First-principles data

Q: What does r2SCAN meta-GGA give for Sb_Ta in a-TaC (mean over sites) (remark: a learned potential made the glass)?
A: The net Bader charge of Sb is 0.30 e, the Sb Bader volume is 19.5 Å³, the m_Sb is 0 μB and the nearest-neighbor distance of Sb is 2.43 Å.

Q: What does r2SCAN meta-GGA give for interstitial O near the interface of amorphous HfO2 on amorphous SiO2 (1.0 Å into the amorphous HfO2 from interface 2, bonded to 2 Hf + 1 O at charge +2, bonded to 2 Hf + 1 Si at charge -2, Fermi level at the VBM of amorphous HfO2, against O2 molecules) (remark: one site in one model; the defect moves or rebonds away from this site; not checked against measurements)?
A: The E^f (q = 0) is 0.39 eV and the E^f (q = -1) is 1.99 eV.